- Cu₂InMg₃ in No. 123, ε_biax = -0.75% in the (001) plane: DFT-PBEsol (remark: doubtful: the k-mesh, or the interpolation on it, may be too coarse; without LO-TO splitting) highest zone-center phonon 263 cm⁻¹
- CuRh₂Zr in No. 225: DFT-HSE06 (remark: without LO-TO splitting) highest zone-center phonon 179 cm⁻¹